[DFT (r2SCAN)] amorphous In-Ga-Zn oxide (In:Ga:Zn = 5:1:3), In atom (neighbours O at 2.03, 2.10, 2.25 and 2.26 Å; H at 1.85 Å; nearest metal Zn at 3.10 Å; 1.85 Å from the defect) at an O vacancy holding one H (charge +1; as H on metal; the missing O was bonded to 3 In and 1 Zn; nearest metals In at 1.9 Å, In at 2.5 Å, In at 2.5 Å, Zn at 2.6 Å and In at 3.3 Å) (remark: such values missed their lab check, which had only other elements; a learned potential made the glass; includes a lasting rearrangement of the glass): quadrupole coupling C_Q of ¹¹⁵In = -271 MHz, field-gradient asymmetry η = 0.49
[DFT (r2SCAN)] polar orthorhombic Hf0.5Zr0.5O2 (space group 29) with a cation-site Ce fraction of 6.25%, (001) film at -1% biaxial strain, one quasi-random Hf15Zr15Ce2O64 cell, uniform polarization reversal through the tetragonal structure (remark: not checked against measurements): switching barrier = 52.1 meV per formula unit, energy of the reversed state relative to the start, with the dopants left in place = 2.8 meV per formula unit, spontaneous polarization (half the charge switched along c) = 52.6 μC/cm²